Simulation summary

## VBO<sub>4</sub>(100) surface [I-4]
r2SCAN results
adsorption energy of H2O by r2SCAN: -0.53 eV

## CoB(210) surface [Pnma], slab: large
r2SCAN results
adsorption energy of H2O by r2SCAN: -0.59 eV
adsorption energy of NH3 by r2SCAN: -1.13 eV
adsorption energy of H2O less that of NH3 by r2SCAN: 0.55 eV

## IrCu<sub>3</sub>(111) surface [I4<sub>1</sub>32], slab: large
r2SCAN results
adsorption energy of H2O by r2SCAN: -0.48 eV
adsorption energy of NH3 by r2SCAN: -0.97 eV
adsorption energy of H2O less that of NH3 by r2SCAN: 0.50 eV

## Os3Ir [P63/mmc], (0001) surface
r2SCAN results
adsorption energy of H2O by r2SCAN: -0.59 eV
adsorption energy of NH3 by r2SCAN: -1.16 eV
adsorption energy of H2O less that of NH3 by r2SCAN: 0.57 eV

## Co<sub>2</sub>IrB(110) surface [Pnma], slab: large
r2SCAN results
adsorption energy of H2O by r2SCAN: -0.82 eV
adsorption energy of NH3 by r2SCAN: -1.19 eV
adsorption energy of H2O less that of NH3 by r2SCAN: 0.37 eV

## IrPd4Pt19Cu8 [Cmmm], slab: large
r2SCAN results
adsorption energy of H2O by r2SCAN: -0.53 eV
adsorption energy of NH3 by r2SCAN: -1.23 eV
adsorption energy of H2O less that of NH3 by r2SCAN: 0.70 eV

## Ni<sub>13</sub>Ir<sub>8</sub>Si<sub>2</sub>B<sub>6</sub>(100) surface [Fm-3m], slab: large
r2SCAN results
adsorption energy of H2O by r2SCAN: -0.63 eV
adsorption energy of NH3 by r2SCAN: -1.24 eV
adsorption energy of H2O less that of NH3 by r2SCAN: 0.61 eV

## Mo(100) surface, slab: large
r2SCAN results
adsorption energy of H2O by r2SCAN: -0.77 eV
adsorption energy of NH3 by r2SCAN: -1.05 eV
adsorption energy of H2O less that of NH3 by r2SCAN: 0.29 eV

## NiPt(0001) surface [P-3m1], slab: large
r2SCAN results
adsorption energy of H2O by r2SCAN: -0.29 eV

## Cu<sub>6</sub>IrO<sub>8</sub>(100) surface [P-1], slab: large
r2SCAN results
adsorption energy of H2O by r2SCAN: -0.92 eV
adsorption energy of NH3 by r2SCAN: -1.16 eV
adsorption energy of H2O less that of NH3 by r2SCAN: 0.23 eV

## WRuB<sub>4</sub>(10-10) surface [P-6m2], slab: large
r2SCAN results
adsorption energy of H2O by r2SCAN: -0.79 eV
adsorption energy of NH3 by r2SCAN: -1.34 eV
adsorption energy of H2O less that of NH3 by r2SCAN: 0.55 eV

## Ni2Ir [Immm], (031) surface, slab: large
r2SCAN results
adsorption energy of H2O by r2SCAN: -0.53 eV
adsorption energy of NH3 by r2SCAN: -0.95 eV
adsorption energy of H2O less that of NH3 by r2SCAN: 0.42 eV

## Mo<sub>6</sub>GaSi<sub>11</sub>(001) surface [P2<sub>1</sub>/m], slab: large
r2SCAN results
adsorption energy of H2O by r2SCAN: -1.00 eV
adsorption energy of NH3 by r2SCAN: -1.38 eV
adsorption energy of H2O less that of NH3 by r2SCAN: 0.38 eV

## MoPt<sub>2</sub>(101) surface [Immm], slab: large
r2SCAN results
adsorption energy of H2O by r2SCAN: -0.93 eV
adsorption energy of NH3 by r2SCAN: -1.35 eV
adsorption energy of H2O less that of NH3 by r2SCAN: 0.41 eV

## CaF2-type CoSi<sub>2</sub>(111) surface, slab: large
r2SCAN results
adsorption energy of H2O by r2SCAN: -0.30 eV

## Ni<sub>6</sub>B<sub>5</sub>(130) surface [Cmcm], slab: large
r2SCAN results
adsorption energy of H2O by r2SCAN: -0.69 eV
adsorption energy of NH3 by r2SCAN: -1.20 eV
adsorption energy of H2O less that of NH3 by r2SCAN: 0.51 eV

## PdAg<sub>2</sub>F(0001) surface [R3m], slab: large
r2SCAN results
adsorption energy of H2O by r2SCAN: -1.01 eV
adsorption energy of NH3 by r2SCAN: -1.45 eV
adsorption energy of H2O less that of NH3 by r2SCAN: 0.44 eV

## W<sub>2</sub>Ni<sub>9</sub>Pt(001) surface [I4/mmm], slab: large
r2SCAN results
adsorption energy of H2O by r2SCAN: -0.60 eV
adsorption energy of NH3 by r2SCAN: -1.03 eV
adsorption energy of H2O less that of NH3 by r2SCAN: 0.43 eV

## Ni5Pt3O12 [R-3], (0001) surface
r2SCAN results
adsorption energy of H2O by r2SCAN: -0.88 eV
adsorption energy of NH3 by r2SCAN: -1.10 eV
adsorption energy of H2O less that of NH3 by r2SCAN: 0.22 eV

## IrGeAs(110) surface [Pmn2<sub>1</sub>], slab: large
r2SCAN results
adsorption energy of H2O by r2SCAN: -0.46 eV
adsorption energy of NH3 by r2SCAN: -0.88 eV
adsorption energy of H2O less that of NH3 by r2SCAN: 0.42 eV

## Mo<sub>25</sub>Re<sub>3</sub>(100) surface [Amm2], slab: large
r2SCAN results
adsorption energy of H2O by r2SCAN: -0.59 eV

## TaW<sub>6</sub>Ir(001) surface [P4/nmm], slab: large
r2SCAN results
adsorption energy of H2O by r2SCAN: -0.69 eV
adsorption energy of NH3 by r2SCAN: -1.24 eV
adsorption energy of H2O less that of NH3 by r2SCAN: 0.55 eV

## Ni<sub>2</sub>Ir<sub>3</sub>Pt<sub>3</sub>(001) surface [P4/nmm], slab: large
r2SCAN results
adsorption energy of H2O by r2SCAN: -0.37 eV

## IrCu<sub>17</sub>P<sub>9</sub>(301) surface [I-4m2], slab: large
r2SCAN results
adsorption energy of H2O by r2SCAN: -0.52 eV
adsorption energy of NH3 by r2SCAN: -0.90 eV
adsorption energy of H2O less that of NH3 by r2SCAN: 0.38 eV